## CoNiCu2 (space group No. 8)
r2SCAN+rVV10 results
density of states within about 0.4 eV of the Fermi energy: 0.715 states/eV per atom
electron spin polarization in an energy window around E_F: -58.28 %
largest local magnetic moment (spin contribution): 2.009 μ_B

## tungstenite (tungsten disulfide) (space group No. 194), 2D slab, layer number N = 1
PBEsol results
remark: doubtful: it includes the strain energy of another functional's geometry
ΔE_f: -0.95 eV atom⁻¹

## Cr (chromium) (space group No. 229), (111) surface, 4.9 Å thick film
PET-OMat-S (machine-learned potential) results
E_surf: 3.43 J/m^2
experiment: Cr (bcc, Im-3m): mean surface energy = 2.2 J/m²

## β-InGaO3, (100) surface, 6.3 Å thick film
SevenNet-0 (machine-learned potential) results
E_surf: 0.36 J/m^2